DFT results

When a freestanding 1.02 nm (100) film of Al3Sc (Pm-3m, cubic) (5 atomic layers thick, Al-terminated top and bottom, top side covered with 6 ordered N adatoms per nm²) is calculated with DFT (r2SCAN) (remark: this method missed its lab check on elements' work functions), the electron work function W, mean of the top and bottom sides is 4.32 eV. We ran rev-vdW-DF2 on iodine adatom layer on the aluminum-terminated Al3Ti(110) surface (1.4 nm² surface supercell) and found that its eΦ at an adsorbate coverage of 3.6 per nm² is 4.67 eV, its Bader net charge per adsorbed species (mean) at 3.6/nm² is -0.68 e, its eΦ at an adsorbate coverage of 4.3 per nm² is 4.69 eV, its Bader net charge per adsorbed species (mean) at 4.3/nm² is -0.68 e, its eΦ at an adsorbate coverage of 5.0 per nm² is 4.78 eV and its Bader net charge per adsorbed species (mean) at 5.0/nm² is -0.67 e. We ran r²SCAN+rVV10 on pseudomorphic Ni/W(100) (3-monolayer film) (remark: the slab's magnetism may be an artefact) and found that its electron work function is 4.34 eV, its closest film–substrate contact to W, first film layer is 2.55 Å, its QTAIM (Bader) charge per atom of the first layer is -0.36 e, its absolute value of the Hirshfeld-projected spin moment per atom, top layer is 1.09 μ_B and its d-band center of the top layer relative to the Fermi level is -1.73 eV. When an adsorbate layer of (CH3)3CN on NbSi2(10-12) with Si termination (1.53 nm² surface supercell) is calculated with rev-vdW-DF2 (remark: the surface itself rearranges; at best metastable in rev-vdW-DF2; may be far too high, as forms that rebuild the surface were set aside), the eΦ at an adsorbate coverage of 5.2 per nm² is 3.58 eV and the Bader net charge per adsorbed species (mean) at 5.2/nm² is -1.30 e. When a free-standing [110] NW (diameter 1.28 nm) of Al (Fm-3m, cubic) (23 atoms per period) is calculated with RPBE on rescaled r²SCAN geometries (remark: this method missed its lab check on elements' work functions), the Φ is 4.06 eV. When initially bare Cu(100), after adsorbing 3.9 Br per nm² (1.01 nm² cell) is calculated with r²SCAN+rVV10 (remark: this method missed its lab check on level shifts), the electron work function is 4.78 eV and the modification-induced work function change, ΔΦ is 0.18 eV. We ran r²SCAN+rVV10 on pseudomorphic Pd/V(100) (1 atomic layer) (remark: the slab's magnetism may be an artefact) and found that its electron work function is 4.58 eV, its shortest bond from the contact layer to a substrate V atom is 2.60 Å, its QTAIM (Bader) charge per atom of the first layer is -0.67 e, its absolute value of the Hirshfeld-projected spin moment per atom, top layer is 0.00 μ_B and its d-band center of the top layer relative to the Fermi level is -2.81 eV. We ran DFT (r2SCAN) on a free-standing [010] NW (diameter 0.75 nm) of RhSi (Pnma, orthorhombic) (10 atoms per unit cell, composition Rh5Si5) (remark: this method missed its lab check on elements' work functions; magnetic here, unlike the bulk, perhaps spuriously) and found that its Φ is 4.29 eV. When Pt(111) with an adlayer of N atoms (1.29 nm² surface supercell) is calculated with rev-vdW-DF2, the eΦ at an adsorbate coverage of 11.7 per nm² is 6.75 eV, the Bader net charge per adsorbed species (mean) at 11.7/nm² is -0.54 e, the eΦ at an adsorbate coverage of 14.8 per nm² is 7.33 eV and the Bader net charge per adsorbed species (mean) at 14.8/nm² is -0.51 e. We ran r²SCAN+rVV10 on a rhodium film strained to the in-plane lattice constant of monolayer WS2 (3-monolayer film) and found that its electron work function is 4.65 eV, its closest film–substrate contact to S, first film layer is 2.31 Å, its QTAIM (Bader) charge per atom of the first layer is 0.04 e, its absolute value of the Hirshfeld-projected spin moment per atom, top layer is 1.43 μ_B and its d-band center of the top layer relative to the Fermi level is -1.49 eV. We ran RPBE on rescaled r²SCAN geometries on a freestanding 2.32 nm (110) film of Ir (Fm-3m, cubic) (17 ML thick) (remark: this method missed its lab check on elements' work functions) and found that its Φ is 4.75 eV. When a freestanding 1.7 nm (100) film of CuAl2 (I4/mcm, tetragonal) (17 atomic planes thick, aluminum outermost on each side, initially 1.09 Å from the aluminum plane beneath) is calculated with RPBE on rescaled r²SCAN geometries (remark: this method missed its lab check on elements' work functions), the Φ is 4.32 eV. When the CH* adlayer on Mo–Si-terminated tetragonal MoSi2(110) (1.25 nm² surface supercell) is calculated with rev-vdW-DF2 (remark: the surface itself rearranges; may be far too high, as forms that rebuild the surface were set aside), the eΦ at an adsorbate coverage of 9.6 per nm² is 4.04 eV and the Bader net charge per adsorbed species (mean) at 9.6/nm² is -1.54 e. When an adlayer of NiCp on Ni/Si-terminated NiSi(010) (axes b < a < c) (1.16 nm² surface supercell) is calculated with rev-vdW-DF2, the eΦ at an adsorbate coverage of 0.9 per nm² is 4.25 eV, the Bader net charge per adsorbed species (mean) at 0.9/nm² is -0.87 e, the eΦ at an adsorbate coverage of 1.7 per nm² is 4.10 eV, the Bader net charge per adsorbed species (mean) at 1.7/nm² is -0.62 e, the eΦ at an adsorbate coverage of 2.6 per nm² is 4.03 eV and the Bader net charge per adsorbed species (mean) at 2.6/nm² is -0.54 e. When the CHC* adlayer on β-Mo2N(001) (Mo/N termination) (1.08 nm² surface supercell) is calculated with rev-vdW-DF2 (remark: the surface itself rearranges; the program warned about an electronic state), the eΦ at an adsorbate coverage of 11.1 per nm² is 4.19 eV, the Bader net charge per adsorbed species (mean) at 11.1/nm² is -0.85 e, the eΦ at an adsorbate coverage of 12.0 per nm² is 4.32 eV and the Bader net charge per adsorbed species (mean) at 12.0/nm² is -0.82 e. We ran rev-vdW-DF2//r²SCAN+rVV10 on initially bare Ni(111), after adsorbing 4.8 Cl per nm² (0.62 nm² cell) (remark: its electronic state is in doubt; r2SCAN+rVV10 missed its lab check on level shifts) and found that its electron work function is 5.26 eV and its modification-induced work function change, ΔΦ is -0.08 eV.